DFT results

- amorphous SiO2 with 4.1×10¹⁴ OH/cm², reaction [C4H9O3P]H* + Hf(MeCp)2Me(OMe) → [C4H9O3P]Hf(MeCp)2(OMe)* + CH4 (Hf(MeCp)2Me(OMe) = methoxo(methyl)bis(methylcyclopentadienyl)hafnium) at a full inhibitor layer of butylphosphonic acid (bound by BuPO3H2 + OH* → PC4H10O3* + H2O; 3.4 per nm²), cell footprint 1.45 nm²: rev-vdW-DF2//r²SCAN+rVV10 (remark: not checked against measurements; one patch of a glass that a learned potential made; the slab has a lower form; the top may be a constrained point on the way into the layer) transition-state energy relative to the separated reactants 0.66 eV
- amorphous InGaZnO4 (a-InGaZnO4), Zn atom (bonded to 4 O; to 5 O without the defect; 2.45 Å from the defect) at an O vacancy (charge +2; the missing O was bonded to 3 In and 1 Zn; nearest metals In at 2.2 Å, In at 2.4 Å, Zn at 2.5 Å, In at 2.5 Å and Zn at 3.1 Å): DFT (r2SCAN) (remark: not checked against measurements; a learned potential made the glass; without the cell's charged background, about 0.2 eV higher per unit of positive charge; with the core hole its sign may differ) initial-state Zn 1s binding energy relative to the average for zinc in the defect-free film 0.70 eV, Zn 1s binding energy shift in the initial-state approximation, relative to the same atom without the defect 0.68 eV